{"compound": "monoclinic Ba₂Cu₂O₃", "space_group": "No. 12", "method": "r2SCAN", "high-frequency dielectric constant ε∞": 4.21, "lattice contribution to the static dielectric constant": 5.76, "refraction index": 2.05, "birefringence magnitude": 0.033, "below-bandgap Fresnel reflectance": 0.119, "high-frequency polarizability α∞ [Å³ per formula unit]": 18.2}
{"compound": "rhombohedral Zr₃TiS₈", "space_group": "No. 166", "method": "HSE06+SOC", "Seebeck tensor component Saa at 900 K without doping [μV K⁻¹]": -169, "intrinsic Seebeck coefficient along the c axis at 900 K [μV K⁻¹]": 386}